DFT results

Zr5Zn4Ga (space group P4/mmm)
functional: r2SCAN
worst-axis ρ$_{0λ}$: 33.7 ×10⁻¹⁶ Ω m²

Ti$_{5}$Sn$_{2}$P$_{2}$ (space group Cmce)
functional: r2SCAN
worst-axis ρ$_{0λ}$: 44.4 ×10⁻¹⁶ Ω m²

MgTiNb (space group P4/nmm)
functional: r2SCAN
worst-axis ρ$_{0λ}$: 15.3 ×10⁻¹⁶ Ω m²

GdScGe (space group I4/mmm)
functional: r2SCAN
worst-axis ρ$_{0λ}$: 71.7 ×10⁻¹⁶ Ω m²
current spin polarization: 69 %

Ca$_{3}$Y$_{2}$TaN$_{6}$ (space group C2/m)
functional: r2SCAN
worst-axis ρ$_{0λ}$: 25.7 ×10⁻¹⁶ Ω m²
current spin polarization: -24 %

Pt$_{4}$Cd$_{3}$Al (space group P4/mmm)
functional: r2SCAN
worst-axis ρ$_{0λ}$: 13.7 ×10⁻¹⁶ Ω m²

Pd$_{8}$AgSb$_{2}$ (space group Immm)
functional: r2SCAN
worst-axis ρ$_{0λ}$: 19.9 ×10⁻¹⁶ Ω m²

VCrRh6 (space group P4/mmm)
functional: r2SCAN
worst-axis ρ$_{0λ}$: 8.48 ×10⁻¹⁶ Ω m²